DFT results

PBEsol ΔSCF on r²SCAN+rVV10 geometries predicts that a Co atom (bonded to 7 C) of intact adsorbed CoCp(CO)2 on HfO<sub>2</sub>(-111) (monoclinic, fluorinated, F coverage 18.3 nm⁻²) (0.76 nm⁻² coverage) (remark: its lab check passed, but had no case like this; the surface is metastable, as it has a lower form; its calibration, in a metal, may not carry over; a bond of the surface opens; less sure for a transition metal in a compound) has a Co 2p3/2 core ionization energy (relative to the vacuum level of the surface with no adsorbate, calibrated using one experimental peak) of 786.79 eV.